DFT results

* Ba2Ag2SeTeF2 [P4mm], +3% biaxial strain in the (100) plane, other dimensions held: PBEsol+D3(BJ) E_strain 14.09 meV atom⁻¹, mean in-plane stress (negative in compression) 3.472 GPa
* VFeSb [#194]: HSE12 (remark: doubtful) net magnetic moment μ 2.00 μ_B/atom
* CoBiS [Pmn21]: MS2 electronic density of states near the Fermi level (within about 0.2 eV) 0.247 states/eV per atom
* Nb4Ru3Al [#123]: HSE06 cell volume per atom 16.0 Å³/atom